DFT results

adsorbate-free θ-phase TaN(0001) with Ta as the top layer, ordered monolayer of the carboxylic acid C5H10O2 (R-COOH → RCOO* + ½ H2, R = butyl)
functional: r2SCAN+rVV10 on rev-vdW-DF2 geometries
remark: this kind of calculation missed its lab check; at one density or more, a carboxylate has bent over, and binds through its carbon too
surface coverage that minimizes the energy per molecule (out of 3.84, 4.48 and 5.38): 3.84 molecules/nm²

pristine (111) facet of Pt, ordered monolayer of C6H6O (R-OH → RO* + ½ H2, R = phenyl)
functional: r2SCAN+rVV10 on rev-vdW-DF2 geometries
remark: this kind of calculation missed its lab check
surface coverage that minimizes the energy per molecule (out of 3.75, 4.28 and 5): 3.75 molecules/nm²